Pb2MgWO6 (R3) by r²SCAN → density 9.33 g/cm³, energy above competing phases 6 meV/atom, cohesive energy 5.33 eV/atom [measured: Pb2MgWO6 (C2221): density = 9190 kg/m³]